Simulation summary

At the r²SCAN+rVV10 level, the B2 VTc (100)/tetragonal AgGaSe2 (101) interface shows a minimum interfacial distance of 2.49 angstrom and an interfacial dipole of -0.568 eV.
According to r²SCAN+rVV10, the α-GaGeTe (0001)/trigonal CaMg2N2 (0001) interface has an interface separation energy of 0.351 J/m², a minimum interfacial distance of 3.14 angstrom and an interfacial dipole of 0.622 eV.
At the r²SCAN+rVV10 level, the hexagonal ZrB2 (10-11)/chalcopyrite AgGaTe2 (110) interface shows a minimum interfacial distance of 2.07 angstrom and an interfacial dipole of -0.227 eV.
At the r²SCAN+rVV10 level, HfPtZn2 (Cmcm) (partner: MgO(001), face: (0 1 0)) shows a work of adhesion to the MgO(001) surface from r2SCAN with the rVV10 van der Waals correction of 0.68 J/m², a r2SCAN+rVV10 wetting ratio with MgO(001) of 0.23 and a γ_int with MgO(001) (r2SCAN+rVV10) of 2.07 J/m².
According to r²SCAN+rVV10 with HSE06 band edges, I4/mmm OsAl2(001) on P21/c TaON(100), fit 2 has a valence band lineup (OsAl2 measured from TaON) of 2.39 eV and a conduction band lineup (OsAl2 measured from TaON) of 0.346 eV.
According to r²SCAN+rVV10 with HSE06 band edges, a film of fcc Al (111) on tetragonal LaCuOSe (101), lattice match 2 (remark: this method failed a lab check: a barrier's change between two metals on one substrate) has a ΦBn of 1.44 eV and a ΦBp of 1.18 eV.
According to r²SCAN+rVV10, P-3m1 PtSe2(0001) on Pnma YScO3(110) (remark: this method failed a lab check: work of separation) has an interface separation energy of 0.365 J/m².
According to r²SCAN+rVV10, the tetragonal Sn (100)/cubic LuS (100) interface has an interface separation energy of 1.39 J/m², a minimum interfacial distance of 3.01 angstrom and a contact potential difference of 1.59 eV.
According to r²SCAN+rVV10, the bcc Nb (110)/rhombohedral CaPdF6 (01-12) interface has a minimum interfacial distance of 2.01 angstrom and an interfacial dipole of -2.69 eV.
At the r²SCAN+rVV10 level, the bcc Mo (110)/bcc W (110) interface, lattice match 2 shows an interface separation energy of 6.49 J/m², a minimum interfacial distance of 2.72 angstrom and a contact potential difference of -0.320 eV.
According to HSE06 with r²SCAN's spin-orbit shift, a PtSe2/Mo0.5W0.5S2 van der Waals heterostructure has a calculated bandgap of Mo0.5W0.5S2 of 2.05 eV and a calculated bandgap of PtSe2 of 1.74 eV.
At the r²SCAN+rVV10 level, the chalcopyrite MgGeAs2 (001)/rhombohedral NiCl2 (0001) interface shows an interface separation energy of 0.248 J/m², a minimum interfacial distance of 2.55 angstrom and an interfacial dipole of -0.690 eV.
According to HSE06 with r²SCAN's spin-orbit shift, a SnS2/MoTe2 van der Waals heterostructure (remark: unreliable, as it has next to no gap) has a calculated bandgap of MoTe2 of 1.37 eV and a calculated bandgap of SnS2 of 2.46 eV.
At the a dielectric-dependent hybrid+SOC level, the BaTiO3–YSc0.5In0.5O3 heterointerface (substrate: Ba0.5Sr0.5TiO3(001)) (remark: this method failed a lab check: barrier for electrons) shows a conduction band lineup (YSc0.5In0.5O3 measured from BaTiO3) of 2.80 eV.
According to r²SCAN+rVV10, the rhombohedral CaCN2 (01-12)/cubic CaSe (100) interface has an interface separation energy of 0.450 J/m², a minimum interfacial distance of 2.48 angstrom and an interfacial dipole of -0.798 eV.
At the r²SCAN+rVV10 with HSE06 band edges level, the orthorhombic Sb2S3 (100)/rhombohedral Sb2Te3 (0001) heterojunction shows a valence band lineup (Sb2S3 measured from Sb2Te3) of -0.892 eV and a conduction band lineup (Sb2S3 measured from Sb2Te3) of 0.681 eV.
At the r²SCAN+rVV10 level, F-43m SiC(110) on Fm-3m SnTe(110), fit 4 shows an interface separation energy of 1.20 J/m², a minimum interfacial distance of 2.24 angstrom and an interfacial dipole of 0.576 eV.
According to r²SCAN+rVV10, the PbFCl-type CaHBr (001)/kesterite Cu2ZnSnS4 (100) interface has an interface separation energy of 0.187 J/m².
According to r²SCAN+rVV10, the fcc Al (110)/cubic InP (110) interface (remark: this method failed a lab check: work of separation) has an interface separation energy of 1.03 J/m².
At the r2SCAN level, the interface between La and BAs (001) shows a γ_int of -2.41 J/m².
At the r²SCAN+rVV10 level, 1L InSe/Ni (100) (remark: the sheet didn't stay whole) shows an unrelaxed work of separation W_sep of 1.84 J/m², a vertical separation dz at the interface of 1.98 angstrom, a work function Φ of the contact of 5.04 eV and a change in vacuum level upon adsorption of the 2D material of -0.477 eV.
At the r2SCAN level, hexagonal delafossite CuScO2 shows a formation energy of -2.59 eV per atom.
At the r²SCAN+rVV10 level, the β-W (100)/tetragonal WSi2 (001) interface shows an interface separation energy of 5.19 J/m², a minimum interfacial distance of 2.42 angstrom and a contact potential difference of 0.483 eV.
According to r²SCAN+rVV10, the L10 NbIr (100)/hexagonal MoTe2 (0001) interface has a minimum interfacial distance of 2.55 angstrom and an interfacial dipole of 0.356 eV.